Calculated properties

non-crystalline SiO$_2$ with 4.1 surface OH groups per square nanometer, reaction Ru(chd)(CO)3 → Ru(chd)(CO)2* + CO (Ru(chd)(CO)3 = tricarbonyl(1,3-cyclohexadiene)ruthenium) at a full inhibitor layer of (dimethylamino)trimethylsilane (bound by SiMe3(NMe2) + H* → SiC3H9* + C2H7N; 2.8 per nm²), less one molecule per cell,, cell footprint 1.45 nm², gas pressure set to 10 Pa by transition-state theory on HSE06-D3(BJ)//r²SCAN+rVV10 (remark: not checked against measurements; a product has no bond to the surface, and might desorb; one patch of a glass that a learned potential made; the slab has a lower form; with estimated vibrations) -> log10 of the net rate per site in s⁻¹ at 150 °C, ignoring competing reactions -12.7, log10 of the net rate per site in s⁻¹ at 250 °C, ignoring competing reactions -10.4, log10 of the net rate per site in s⁻¹ at 350 °C, ignoring competing reactions -8.8